First-principles data

| formula | symmetry | theory | energy relative to the composition-weighted average of IrB2 and PtB2 in their Pmmn forms [meV per atom] |
|---|---|---|---|
| IrPtB4 | Pmm2, #25 | RPA@r2SCAN | 20.27 |